First-principles data

HSE06 hybrid DFT predicts that Hf3TaPt4Si4 in Pm has an atomic volume of 15.7 A^3/atom. r2SCAN meta-GGA predicts that Ga₅MgO₈ in F4̄3m, cubic has a refractive index n (λ = 589 nm) of 1.053, a k at 589 nm of 0.620, a refractive index n (λ = 193 nm) of 2.219 and a k at 193 nm of 0.156.